| compound | symmetry | system | functional | remark | result |
|---|---|---|---|---|---|
| baddeleyite (O2Zr) | - | (Ge_Zr–C_O) defect complex, charge -1, spin 1/2, on the O site with 4 Zr at a mean 2.21 Å, about C1 symmetry, nucleus: O with 3 Zr at 2.08 to 2.15 Å, 2.61 Å from the atom with the most spin | r2SCAN on HSE06 geometries | this charge is never the stable one; in a test radical the isotropic part was over 25% off the all-electron value | ¹⁷O A_iso -27.0 MHz; ¹⁷O dipolar hyperfine coupling T (A∥ = a_iso + 2T) -11.6 MHz |
| monoclinic HfO2 | P21/c | Al on Hf's site next to Si on Hf's site, charge 0, spin 1/2, about C1 symmetry, nucleus: O with 1 O at 2.13 Å and 3 Hf at 2.14 to 2.20 Å, with the most spin | PBEsol on HSE06 geometries | a lower, rearranged state exists | ¹⁷O A_iso -54.4 MHz; ¹⁷O dipolar hyperfine coupling T (A∥ = a_iso + 2T) -77.5 MHz; electric quadrupole interaction constant eQV_zz/h of O-17 -6.33 MHz; integrated spin magnetization in the atom's Voronoi volume 0.489 electrons |
| hafnon (HfO4Si) | - | Co_Hf center, charge -1, spin 2, about C2v symmetry, nucleus: O with 1 Si at 1.62 Å, 1 Hf at 2.10 Å and 1 Co at 2.12 Å, 2.12 Å from the atom with the most spin, mean of 2 alike | DD-PBE0 on HSE06 geometries | - | ¹⁷O A_iso -13.2 MHz; ¹⁷O dipolar hyperfine coupling T (A∥ = a_iso + 2T) -5.85 MHz; electric quadrupole interaction constant eQV_zz/h of O-17 3.58 MHz; integrated spin magnetization in the atom's Voronoi volume 0.121 electrons |
| α-Al2O3 | R-3c | Mg on Al's site next to interstitial Cu, charge +1, spin 1/2, about C1 symmetry, nucleus: O with 4 Al at 1.90 to 2.08 Å and 1 Cu at 2.09 Å, 2.09 Å from the atom with the most spin | PBEsol on HSE06 geometries | - | ¹⁷O A_iso 3.11 MHz; ¹⁷O dipolar hyperfine coupling T (A∥ = a_iso + 2T) -0.60 MHz; electric quadrupole interaction constant eQV_zz/h of O-17 1.94 MHz; integrated spin magnetization in the atom's Voronoi volume -0.003 electrons |
| ordered Hf0.5Zr0.5O2 | Pc | (W_Hf–La_Zr) defect complex, polar orthorhombic phase, Hf and Zr in alternate (001) planes, charge 0, spin 1/2, about C1 symmetry, nucleus: O with 1 W at 1.94 Å, 1 Zr at 2.24 Å and 1 Hf at 2.25 Å, 1.94 Å from the atom with the most spin | DD-PBE0 on HSE06 geometries | - | ¹⁷O A_iso 0.33 MHz; ¹⁷O dipolar hyperfine coupling T (A∥ = a_iso + 2T) -9.14 MHz; electric quadrupole interaction constant eQV_zz/h of O-17 3.82 MHz; integrated spin magnetization in the atom's Voronoi volume 0.061 electrons |
| α-quartz O2Si | P3221 | Tc_Si center, charge +1, spin 1, about C2 symmetry, nucleus: O with 2 Si at 1.60 to 1.62 Å, 3.98 Å from the atom with the most spin, mean of 2 alike | r2SCAN on HSE06 geometries | in a test radical the isotropic part was over 25% off the all-electron value | ¹⁷O A_iso -0.56 MHz; ¹⁷O dipolar hyperfine coupling T (A∥ = a_iso + 2T) -0.45 MHz |
| MgO | - | (N_O–Li_Mg) defect complex, charge +3, spin 1/2, about Cs symmetry, nucleus: O with 1 N at 1.36 Å and 4 Mg at 2.13 to 2.41 Å, 1.36 Å from the atom with the most spin, mean of 2 alike | DD-PBE0 on HSE06 geometries | - | ¹⁷O A_iso -21.6 MHz; ¹⁷O dipolar hyperfine coupling T (A∥ = a_iso + 2T) -29.6 MHz; electric quadrupole interaction constant eQV_zz/h of O-17 -12.9 MHz; integrated spin magnetization in the atom's Voronoi volume 0.152 electrons |